At the DD-RSH-CAM with spin-orbit coupling level, wolframite-type MgWO4 in P2/c shows a theoretical difference between the lowest direct and fundamental band gaps (E_dir − E_g) in DD-RSH-CAM of 0.09 eV.
At the DD-RSH-CAM with spin-orbit coupling level, InNaSe6SnTe in C2 shows a theoretical difference between the lowest direct and fundamental band gaps (E_dir − E_g) in DD-RSH-CAM of 0.62 eV.
According to DD-RSH-CAM with spin-orbit coupling, NbO(PO4) in P4/n has a theoretical difference between the lowest direct and fundamental band gaps (E_dir − E_g) in DD-RSH-CAM of 0.23 eV.
At the DD-RSH-CAM level, DyTm3O6 in Ibca (remark: 4f levels left out) shows a theoretical difference between the lowest direct and fundamental band gaps (E_dir − E_g) in DD-RSH-CAM of 0.02 eV.
At the DD-RSH-CAM with spin-orbit coupling level, Ba2H4Pd in Pnma shows a theoretical difference between the lowest direct and fundamental band gaps (E_dir − E_g) in DD-RSH-CAM of 0.47 eV.
According to DD-RSH-CAM with spin-orbit coupling, O5SiTl2 in C2/c has a theoretical difference between the lowest direct and fundamental band gaps (E_dir − E_g) in DD-RSH-CAM of 0.07 eV.
At the DD-RSH-CAM level, PKU-5 (Al4B6O15) shows a theoretical difference between the lowest direct and fundamental band gaps (E_dir − E_g) in DD-RSH-CAM of 0.19 eV.
At the DD-RSH-CAM with spin-orbit coupling level, In3AlAs4 in P-43m shows a theoretical difference between the lowest direct and fundamental band gaps (E_dir − E_g) in DD-RSH-CAM of 0.00 eV.
At the DD-RSH-CAM with spin-orbit coupling level, Ga2Mg2N4Sr in P4/m shows a theoretical difference between the lowest direct and fundamental band gaps (E_dir − E_g) in DD-RSH-CAM of 0.00 eV.
According to DD-RSH-CAM with spin-orbit coupling, Zn3Be4O7 in P21 has a theoretical difference between the lowest direct and fundamental band gaps (E_dir − E_g) in DD-RSH-CAM of 0.00 eV.
According to DD-RSH-CAM, β-AlLi5O4 has a theoretical difference between the lowest direct and fundamental band gaps (E_dir − E_g) in DD-RSH-CAM of 0.04 eV.
At the DD-RSH-CAM with spin-orbit coupling level, AsBO5Sr in P3_1 shows a theoretical difference between the lowest direct and fundamental band gaps (E_dir − E_g) in DD-RSH-CAM of 0.02 eV.
At the DD-RSH-CAM with spin-orbit coupling level, I3LiZn in P1 shows a theoretical difference between the lowest direct and fundamental band gaps (E_dir − E_g) in DD-RSH-CAM of 0.00 eV.
At the DD-RSH-CAM with spin-orbit coupling level, Na4Zn3S5 in Pnma shows a theoretical difference between the lowest direct and fundamental band gaps (E_dir − E_g) in DD-RSH-CAM of 0.00 eV.
At the DD-RSH-CAM level, akimotoite (MgO3Si) in R-3 shows a theoretical difference between the lowest direct and fundamental band gaps (E_dir − E_g) in DD-RSH-CAM of 0.08 eV.
According to DD-RSH-CAM with spin-orbit coupling, BaPbS2 in Amm2 has a theoretical difference between the lowest direct and fundamental band gaps (E_dir − E_g) in DD-RSH-CAM of 0.00 eV.
At the DD-RSH-CAM with spin-orbit coupling level, O8Ti3Zn2 in P6_3mc shows a theoretical difference between the lowest direct and fundamental band gaps (E_dir − E_g) in DD-RSH-CAM of 0.10 eV.
At the DD-RSH-CAM with spin-orbit coupling level, AlAsO4 in P-1 shows a theoretical difference between the lowest direct and fundamental band gaps (E_dir − E_g) in DD-RSH-CAM of 0.06 eV.
According to DD-RSH-CAM with spin-orbit coupling, AgBa2P in R-3m has a theoretical difference between the lowest direct and fundamental band gaps (E_dir − E_g) in DD-RSH-CAM of 0.13 eV.
At the DD-RSH-CAM with spin-orbit coupling level, AsB2P in P-4m2 shows a theoretical difference between the lowest direct and fundamental band gaps (E_dir − E_g) in DD-RSH-CAM of 0.09 eV.
According to DD-RSH-CAM with spin-orbit coupling, InGaS2 in Pmn21 has a theoretical difference between the lowest direct and fundamental band gaps (E_dir − E_g) in DD-RSH-CAM of 0.27 eV.
According to DD-RSH-CAM with spin-orbit coupling, Br4CsNbS in C2 has a theoretical difference between the lowest direct and fundamental band gaps (E_dir − E_g) in DD-RSH-CAM of 0.16 eV.
At the DD-RSH-CAM with spin-orbit coupling level, ordered CdSe0.25S0.75 in Pmn2_1 shows a theoretical difference between the lowest direct and fundamental band gaps (E_dir − E_g) in DD-RSH-CAM of 0.00 eV.
According to DD-RSH-CAM with spin-orbit coupling, Cu3PS2Se2 in C2 has a theoretical difference between the lowest direct and fundamental band gaps (E_dir − E_g) in DD-RSH-CAM of 0.15 eV.